Computed values

compound, symmetry, case, method, remark, result, experimental value
Ti2Mn3Si, P6_3/mmc, -, r2SCAN meta-GGA, the magnetic order is undecided, net spin moment 0.20 Bohr magnetons per atom, -
W4MoO12, I4/mmm, -, HSE06 hybrid DFT, -, theoretical Eg 0.00 eV, -
LaBiO3, R3c, -, HSE06 hybrid DFT, -, theoretical minimum direct band gap 4.50 eV; theoretical band gap in the presence of spin-orbit coupling 3.91 eV, -
LaZrTa3O11, C2, (132) facet, r2SCAN meta-GGA, -, surface formation energy 1.23 J/m2, -
berlinite (AlPO4), -, -, r2SCAN meta-GGA, -, density ρ 2.61 g/cm3; energy relative to the most stable decomposition products -80 meV atom⁻¹; cohesive energy of the solid 5.92 eV atom⁻¹, "density = 2.59 g/cm³ (hexagonal, 298 K)"
rock-salt ZrN, -, -, DFT (PBEsol), -, shear modulus G 159 GPa; tensile modulus 400 GPa, "shear modulus = 157 GPa (cubic rocksalt), Young's modulus = 510 GPa (fcc)"
ordered Cd0.875Zn0.125Te, F-43m, -, r2SCAN+rVV10, -, density ρ 5.76 g/cm3; energy relative to the most stable decomposition products 7 meV atom⁻¹; cohesive energy of the solid 2.45 eV atom⁻¹, -
TlNbSe2, P-6m2, -, r2SCAN meta-GGA, -, ΔHf -0.82 eV atom⁻¹, -